First-principles data

trigonal Ge₃Si (space group P3m1), -3% biaxial strain in the (0001) plane; SevenNet-0 (machine-learned potential); cell volume per atom 22.0 Å³ per atom